bcc molybdenum (111)/trigonal hafnium diselenide (0001) Schottky contact | r²SCAN+rVV10 with HSE06 band edges (remark: this method failed a lab check: a barrier's change between two metals on one substrate) | electron barrier 0.16 eV | hole barrier 0.84 eV
film of Cu3Au (111) on anatase-type titanium dioxide (101) | r²SCAN+rVV10 with HSE06 band edges | electron barrier 0.21 eV
Eu on GaN(000-1) | r²SCAN with HSE06 band edges (remark: this method failed its lab check) | electron barrier 0.98 eV | hole barrier 2.17 eV
amorphous Ga0.7Ba0.3O1.35 on GaN | r²SCAN with hybrid band edges (remark: a learned potential made the glass; this method failed a lab check: barrier for electrons) | electron barrier 0.942 eV
TiRh3/F-terminated diamond (001) stack | r²SCAN with HSE06 band edges (remark: this method failed its lab check) | electron barrier 0.95 eV | hole barrier 4.34 eV
film of a-Hf0.8Zr0.2O2 on 4H-SiC | r²SCAN with hybrid band edges (remark: a learned potential made the glass; this method failed a lab check: barrier for electrons) | electron barrier 0.917 eV
CaSi on Si(001), with segregated Ge | r²SCAN with HSE06 band edges (remark: this method failed its lab check) | electron barrier 0.54 eV | hole barrier 0.58 eV
bcc molybdenum (110)/cubic boron arsenide (110) Schottky contact | r²SCAN+rVV10 with HSE06 band edges (remark: this method failed a lab check: a barrier's change between two metals on one substrate) | electron barrier 1.15 eV | hole barrier 0.61 eV
molybdenum/indium phosphide (110) stack | r²SCAN with HSE06 band edges (remark: this method failed a lab check: a barrier's change between two contacts on one III–V crystal; this method failed a lab check: a barrier's change between two nitrides or other such compounds on Si or Ge) | electron barrier 0.37 eV | hole barrier 0.97 eV
Cd(0001) on Li2SiO3(100) (lithium metasilicate structure) | r²SCAN+rVV10 with HSE06 band edges | electron barrier 3.42 eV
single-layer gallium selenide/titanium ditelluride | r²SCAN+rVV10 with HSE06 band edges (remark: this method failed a lab check: a barrier's change between two contacts, against spectra) | electron barrier 1.547 eV | hole barrier 1.441 eV
B2 YAg (100)/orthorhombic ScAlN2 (010) [wurtzite (10-10)] Schottky contact | r²SCAN+rVV10 with HSE06 band edges (remark: this method failed a lab check: a barrier's change between two metals on one substrate) | electron barrier 1.63 eV | hole barrier 2.58 eV
single-layer indium monoselenide/molybdenum (110) | r²SCAN+rVV10 with HSE06 band edges (remark: the sheet didn't stay whole; this method failed a lab check: a barrier's change between two contacts, against spectra) | electron barrier 0.947 eV | hole barrier 1.465 eV
film of a-Ti0.7Sc0.3O1.85 on gallium nitride | r²SCAN with hybrid band edges (remark: a learned potential made the glass; this method failed a lab check: barrier for electrons) | electron barrier 0.819 eV
L12 NbRh3 (110)/orthorhombic ScAlN2 (110) [wurtzite (10-10)] Schottky contact | r²SCAN+rVV10 with HSE06 band edges (remark: this method failed a lab check: a barrier's change between two metals on one substrate) | electron barrier 2.26 eV | hole barrier 1.95 eV
hafnium trialuminide/O-terminated diamond (001) stack | r²SCAN with HSE06 band edges (remark: this method failed its lab check) | electron barrier 3.09 eV | hole barrier 2.21 eV
hexagonal ZrNi3 (10-10)/tetragonal Ga2AsP (100) [zincblende (110)] Schottky contact | r²SCAN+rVV10 with HSE06 band edges (remark: this method failed a lab check: a barrier's change between two metals on one substrate) | electron barrier 0.98 eV | hole barrier 0.78 eV
film of a-Zr0.7Y0.3O1.85 on 4H-SiC | r²SCAN with hybrid band edges (remark: a learned potential made the glass; this method failed a lab check: barrier for electrons) | electron barrier 0.387 eV
film of a-Be0.6Hf0.4O1.4 on gallium nitride | r²SCAN with hybrid band edges (remark: a learned potential made the glass; this method failed a lab check: barrier for electrons) | electron barrier 2.467 eV
film of gold (111) on zinc metatitanate (10−14) | r²SCAN+rVV10 with HSE06 band edges | electron barrier 1.73 eV
Y5Ge3 on Si(001) | r²SCAN with HSE06 band edges | electron barrier 0.06 eV | hole barrier 1.06 eV
Y2In/6H-SiC (0001) stack | r²SCAN with HSE06 band edges (remark: this method failed its lab check) | electron barrier 0.17 eV | hole barrier 2.74 eV
dizirconium silicide/silicon (111) stack, with segregated Sn | r²SCAN with HSE06 band edges (remark: this method failed its lab check) | electron barrier 0.53 eV | hole barrier 0.59 eV
Be(0001) on LaOBr(001) (matlockite structure) | r²SCAN+rVV10 with HSE06 band edges | electron barrier 2.65 eV
tungsten/diamond (110) stack | r²SCAN with HSE06 band edges (remark: this method failed its lab check) | electron barrier 4.26 eV | hole barrier 1.04 eV
rhombohedral PdCoO2 (01-12)/cubic NbRuSb (110) Schottky contact | r²SCAN+rVV10 with HSE06 band edges (remark: this method failed a lab check: a barrier's change between two metals on one substrate) | electron barrier 0.55 eV | hole barrier 0.44 eV
molybdenum monoboride/aluminum antimonide (110) stack | r²SCAN with HSE06 band edges (remark: this method failed its lab check) | electron barrier 0.70 eV | hole barrier 0.87 eV
tetragonal titanium trialuminide (101)/tetragonal manganese(II) fluoride (101) Schottky contact | r²SCAN+rVV10 with HSE06 band edges (remark: this method failed a lab check: a barrier's change between two metals on one substrate) | electron barrier 1.99 eV | hole barrier 2.83 eV
palladium silicide/aluminum nitride (000-1) stack | r²SCAN with HSE06 band edges (remark: this method failed its lab check) | electron barrier 3.34 eV | hole barrier 2.27 eV
Er5Si3/silicon (111) stack, with segregated Ga | r²SCAN with HSE06 band edges (remark: this method failed its lab check; 4f levels left out) | electron barrier 0.22 eV | hole barrier 0.90 eV
Pt in place of Ni at the interface of NiSi2(001) on Si(001), 1.69×10¹⁴ per cm² | r²SCAN (remark: an idealized interface; this method failed its lab check) | electron barrier 0.18 eV | hole barrier 0.60 eV
titanium disilicide (001) (Fddd)/hexagonal manganese telluride (0001) Schottky contact | r²SCAN+rVV10 with HSE06 band edges (remark: this method failed a lab check: a barrier's change between two metals on one substrate) | electron barrier 0.94 eV | hole barrier 0.13 eV